r2SCAN+rVV10 predicts that a freestanding Ga<sub>2</sub>O<sub>3</sub> membrane with (100) faces and 6 cation layers, taken from the β polymorph (C2/m) (indexed on a 12.2 × 3.0 × 5.8 Å cell, 2×1 cell, with 1 × (O added as a peroxide) on each face per 35 Å² cell) (remark: not checked against measurements) has a specific surface energy (mean of both faces, relative to the crystal and free O2 at 0 K) of 1.38 J/m², an energy relative to the bulk β (C2/m) phase and free O2 at 0 K of 253.6 meV per cation, an adsorption energy per O atom as peroxide, relative to the bare film and O<sub>2</sub> (negative if favorable) of 1.082 eV, an abs(E<sub>vac</sub>(top face) − E<sub>vac</sub>(bottom face)) of 0.01 eV and a ΔIP vs. bare film (bulk VBM reference, mean of both surfaces) of 0.62 eV.

RPBE predicts that pseudomorphic Mg on clean cubic TaN(100) (remark: the same calculation in r2SCAN+rVV10 missed its lab check on wetting; a soft, vacancy-free slab, unlike the real crystal; the slab's layers can slide, which moves energies by 0.2 eV) has a layer 3 addition energy per atom, relative to the equilibrium bulk metal of 0.03 eV.

PBEsol (partly with r2SCAN force constants) + T-matrix and Boltzmann transport predicts that Si replacing Al (Si<sub>Al</sub>) in wurtzite AlN (defects of charge +1 at 1 × 10²⁰ cm⁻³, no scattering by free electrons or holes) (remark: the same calculation in r2SCAN missed its lab check on dopants that give free carriers; the defect's scattering is probably a little low) has a mean phonon relaxation rate due to defect scattering at 2 THz of 0.030 ns⁻¹, a mean phonon relaxation rate due to defect scattering at 3 THz of 0.18 ns⁻¹, a mean phonon relaxation rate due to defect scattering at 4 THz of 0.65 ns⁻¹, a mean phonon relaxation rate due to defect scattering at 6 THz of 5.1 ns⁻¹, a mean phonon relaxation rate due to defect scattering at 8 THz of 23 ns⁻¹ and a mean phonon relaxation rate due to defect scattering at 12 THz of 18 ns⁻¹.

r2SCAN+rVV10 gives the reaction HfCp(NMe2)3 → Hf(C5H5)(NMe2)2* + NMe2* (HfCp(NMe2)3 = (cyclopentadienyl)tris(dimethylamido)hafnium) at a full inhibitor layer of pyrrole (bound by pyrrole → C4H4N* + ½ H2; 4.0 per nm²), less one molecule per cell, on Cu(111) (clean surface) (slab cell with a surface area of 1.48 nm²) (remark: not checked against measurements; a surface atom is drawn up, over an unknown barrier; from a constrained structure, not a true saddle; the inhibitors move aside, over an unknown barrier) a TS energy relative to separated reactants of 0.63 eV, an activation barrier relative to the adsorbed state of 1.80 eV and a change in transition-state energy on inhibition, inhibited minus uninhibited, most favourable site on each surface of 1.40 eV.

r2SCAN+rVV10 gives Hf(NMe2)4 adsorbed on Mo(110), with half a layer of O in threefold hollows (2×1) (coverage 0.89 × 10¹⁴ cm⁻², molecular state) (remark: not checked against measurements; partly dissociated, with a bond stretched by over 18%; at best metastable, as a reacted form is lower in r2SCAN+rVV10) an electronic adsorption energy ΔE<sub>ads</sub>, exothermic negative of -3.36 eV.

HSE06 ΔSCF on r2SCAN+rVV10 geometries gives a Cl atom (bonded to Hf, and to Ga of the surface; one of 2 alike) of intact adsorbed HfCl4 on pristine GaAs(110) (coverage = 0.74/nm2) (remark: its lab check passed, but had no case like this) a Cl 2p3/2 binding energy (referenced to the vacuum level of the adsorbate-free surface, calibrated to one measured line) of 203.96 eV.

ωB97M-V//ωB97X-D3(BJ) predicts that the gas-phase DI channel e⁻ + BHCl → 2e⁻ + BCl⁺ + H (remark: not checked against measurements) has a 0 K thermochemical limit for the reaction of 12.53 eV.

B3LYP-D4/C-PCM gives Si–O scission by HF<sub>2</sub>⁻(aq) at the Si(OH)<sub>2</sub>-O linkage of the ring cluster Si(OH)<sub>2</sub>O(SiH<sub>2</sub>O)<sub>2</sub> representing strained SiO<sub>2</sub> (associative pathway, 3 additional explicit waters, etchant concentration 1 mol/L) (remark: this method missed its lab check) a Gibbs free energy rise ΔG (25 °C, between the two barrier-defining points of ωB97M-V) of 46.2 kJ/mol.